According to DFT-r2SCAN, Ba$_{2}$Zn(BO$_{3}$)F$_{3}$ in R3m has a ρ$_{calc}$ of 5.59 g/cm3 and a cohesive energy per atom of 5.41 eV/atom.
At the DFT-r2SCAN level, BaTiN2 in R3, #146 shows a computed band gap of 1.17 eV.
At the r2SCAN+rVV10 level, Na$_{5}$Ir$_{8}$B$_{8}$ in I4/mmm shows a ρ$_{calc}$ of 8.33 g/cm3, a cohesive energy per atom of 5.80 eV/atom and a D(E$_{F}$) of 0.285 per eV per atom.
According to DFT-r2SCAN, HfTaCuGe$_{3}$Se in P4/nmm has a B$_{0}$ of 134 GPa.